Calculated properties

When a substitutional Y impurity at the Sn site in rutile SnO2 (charge 0, spin 1/2, about Cs symmetry, nucleus: Sn with 6 O at 2.06 to 2.08 Å, 4.74 Å from the atom with the most spin, mean of 2 alike) is calculated with HSE, the site spin magnetisation (Voronoi-cell integration) is 0.000 electrons and the d-projected spin magnetization within the atom's PAW sphere is 0.001 electrons.

When interstitial Cr next to a substitutional Zn atom in diamond cubic Si (space group Fd-3m) (charge +1, spin 3/2, about C3v symmetry, nucleus: Cr with 1 Zn at 2.45 Å and 9 Si at 2.57 to 2.87 Å, part of the defect and with the most spin) is calculated with r2SCAN on HSE06 geometries (remark: may be spin-contaminated), the site spin magnetisation (Voronoi-cell integration) is 3.305 electrons.

When a substitutional Mg impurity at the Ga site next to a substitutional Mg impurity at the Ga site in zinc-blende GaP (charge -1, spin 1/2, about C2v symmetry, nucleus: P with 4 Ga at 2.35 to 2.37 Å, 3.76 Å from the atom with the most spin, mean of 4 alike) is calculated with DD-PBE0 on HSE06 geometries (remark: probably depends on the cell's size), the site spin magnetisation (Voronoi-cell integration) is 0.023 electrons.

We ran DD-PBE0 on HSE06 geometries on a substitutional W impurity at the Si site in 3C-SiC (space group F-43m) (3C polytype, charge +1, spin 1/2, about D2d symmetry, nucleus: Si with 4 C at 1.87 to 1.90 Å, 3.13 Å from the atom with the most spin, mean of 8 alike) and found that its site spin magnetisation (Voronoi-cell integration) is 0.018 electrons.

We ran r2SCAN on HSE06 geometries on a substitutional W impurity at the Hf site next to a substitutional Mg impurity at the Hf site in monoclinic HfO2 (space group P2_1/c) (charge -1, spin 1/2, about C1 symmetry, nucleus: Hf with 7 O at 2.04 to 2.24 Å, 3.48 Å from the atom with the most spin) and found that its site spin magnetisation (Voronoi-cell integration) is 0.002 electrons.

When a substitutional Mn impurity at the Al site in α-Al2O3 (charge 0, spin 2, about C1 symmetry, nucleus: Al with 6 O at 1.85 to 1.97 Å, 2.81 Å from the atom with the most spin) is calculated with DD-PBE0 on HSE06 geometries, the site spin magnetisation (Voronoi-cell integration) is 0.001 electrons.

When a substitutional Mn impurity at the Ge site in tetragonal GeO2 (charge -1, spin 2, about D2h symmetry, nucleus: Mn with 6 O at 1.92 to 2.04 Å, part of the defect and with the most spin) is calculated with DD-PBE0 on HSE06 geometries, the site spin magnetisation (Voronoi-cell integration) is 3.726 electrons.

We ran r2SCAN on HSE06 geometries on a Mg-vacancy complex in cubic C (space group Fd-3m) (charge -2, spin 1, about D3d symmetry, nucleus: C with 3 C at 1.50 Å and 1 Mg at 2.07 Å, with the most spin, mean of 6 alike) and found that its site spin magnetisation (Voronoi-cell integration) is 0.243 electrons.

We ran PBEsol on HSE06 geometries on a Si antisite on the N site next to a substitutional B impurity at the Si site in β-Si3N4 (charge +1, spin 1/2, on the N site with 3 Si at a mean 1.73 Å, about C1 symmetry, nucleus: Si with 4 N at 1.72 to 1.75 Å, 4.04 Å from the atom with the most spin) and found that its site spin magnetisation (Voronoi-cell integration) is 0.012 electrons.

When a substitutional Sr impurity at the La site next to a substitutional Hf impurity at the La site in hexagonal La2O3 (space group P-3m1) (charge +1, spin 1/2, about C1 symmetry, nucleus: La with 7 O at 2.34 to 2.80 Å, 2.8 Å from the atom with the most spin) is calculated with DD-PBE0 on HSE06 geometries (remark: a lower, rearranged state exists), the site spin magnetisation (Voronoi-cell integration) is -0.007 electrons.

When a substitutional Re impurity at the Ga site in monoclinic InGaZnO4 (space group P2/m) (Ga and Zn ordered in rows, charge +2, spin 1, about Cs symmetry, nucleus: In with 6 O at 2.13 to 2.25 Å, 3.69 Å from the atom with the most spin, mean of 2 alike) is calculated with r2SCAN on HSE06 geometries, the site spin magnetisation (Voronoi-cell integration) is 0.006 electrons.

We ran PBEsol on HSE06 geometries on a substitutional La impurity at the Zr site next to a substitutional La impurity at the Zr site in zircon-type ZrSiO4 (charge -1, spin 1/2, about Cs symmetry, nucleus: Si with 4 O at 1.60 to 1.62 Å, 1.62 Å from the atom with the most spin) and found that its site spin magnetisation (Voronoi-cell integration) is -0.006 electrons.

When a substitutional Co impurity at the Ti site in tetragonal SrTiO3 (space group I4/mcm) (charge 0, spin 1/2, about C1 symmetry, nucleus: Ti with 6 O at 1.89 to 2.04 Å, 3.89 Å from the atom with the most spin) is calculated with r2SCAN on HSE06 geometries (remark: some of the distortion may be the host's own), the site spin magnetisation (Voronoi-cell integration) is -0.002 electrons.

When a substitutional Zr impurity at the Al site next to a substitutional Ge impurity at the Al site in wurtzite AlN (space group P6_3mc) (charge +1, spin 1/2, about Cs symmetry, nucleus: Al with 4 N at 1.85 to 1.90 Å, 3.2 Å from the atom with the most spin, mean of 2 alike) is calculated with PBEsol on HSE06 geometries (remark: this charge is never the stable one), the site spin magnetisation (Voronoi-cell integration) is 0.005 electrons.

We ran PBEsol on HSE06 geometries on a substitutional Ti impurity at the Mg site next to a substitutional Sc impurity at the Mg site in periclase (MgO) (charge +1, spin 1, about C2v symmetry, nucleus: Ti with 6 O at 2.13 to 2.16 Å, part of the defect and with the most spin) and found that its site spin magnetisation (Voronoi-cell integration) is 1.406 electrons.

When a substitutional N impurity at the O site next to a substitutional Cl impurity at the O site in baddeleyite (ZrO2) (charge -1, spin 1/2, on the O site with 4 Zr at a mean 2.21 Å and the O site with 3 Zr at a mean 2.09 Å, about C1 symmetry, nucleus: Zr with 7 O at 2.06 to 2.30 Å, 5.56 Å from the atom with the most spin) is calculated with DD-PBE0 on HSE06 geometries, the site spin magnetisation (Voronoi-cell integration) is 0.005 electrons.

When interstitial H next to a substitutional Si impurity at the In site in zinc-blende InP (space group F-43m) (charge +1, spin 1/2, about C3v symmetry, nucleus: P with 1 Si at 2.27 Å and 3 In at 2.60 to 2.64 Å, 4.43 Å from the atom with the most spin, mean of 3 alike) is calculated with PBEsol on HSE06 geometries (remark: this charge is never the stable one), the site spin magnetisation (Voronoi-cell integration) is 0.040 electrons.

We ran PBEsol on HSE06 geometries on a substitutional Y impurity at the Hf site next to a substitutional Ga impurity at the Hf site in ordered Hf0.5Zr0.5O2 (space group Pc) (polar orthorhombic phase, Hf and Zr in alternate (001) planes, charge -1, spin 1/2, about C1 symmetry, nucleus: Hf with 7 O at 2.05 to 2.24 Å, 3.64 Å from the atom with the most spin) (remark: a lower, rearranged state exists) and found that its site spin magnetisation (Voronoi-cell integration) is -0.002 electrons.

When a substitutional In impurity at the Ga site next to a substitutional Ca impurity at the Ga site in wurtzite GaN (space group P6_3mc) (charge +1, spin 1, about Cs symmetry, nucleus: Ga with 4 N at 1.93 to 1.95 Å, 4.67 Å from the atom with the most spin, mean of 2 alike) is calculated with r2SCAN on HSE06 geometries, the site spin magnetisation (Voronoi-cell integration) is 0.002 electrons.

We ran r2SCAN on HSE06 geometries on B on N's site next to Mg on B's site in h-BN (space group P63/mmc) (at the measured lattice, charge +2, spin 1/2, about Cs symmetry, nucleus: B with 3 N at 1.53 to 1.62 Å, part of the defect and with the most spin) and found that its site spin magnetisation (Voronoi-cell integration) is 0.467 electrons.

When C on O's site next to Sn on In's site in bixbyite In2O3 (space group Ia-3) (charge 0, spin 1/2, on the In site with 6 O at a mean 2.18 Å, about C1 symmetry, nucleus: Sn with 5 O at 2.09 to 2.16 Å and 1 C at 2.12 Å, part of the defect, 2.12 Å from the atom with the most spin) is calculated with PBEsol on HSE06 geometries, the site spin magnetisation (Voronoi-cell integration) is 0.000 electrons.

We ran r2SCAN on HSE06 geometries on a substitutional S impurity at the Si site in zinc-blende Si0.5Ge0.5 (an ordered alloy, charge +1, spin 1/2, about Td symmetry, nucleus: Ge with 4 Si at 2.40 Å, 6.69 Å from the atom with the most spin, mean of 12 alike) and found that its site spin magnetisation (Voronoi-cell integration) is 0.001 electrons.

We ran r2SCAN on HSE06 geometries on a substitutional Cu atom in α-Ge (at the measured lattice, charge -2, spin 1/2, about Cs symmetry, nucleus: Ge with 4 Ge at 2.45 to 2.46 Å, 4.1 Å from the atom with the most spin, mean of 2 alike) (remark: probably depends on the cell's size; sensitive to the k-mesh) and found that its site spin magnetisation (Voronoi-cell integration) is 0.029 electrons.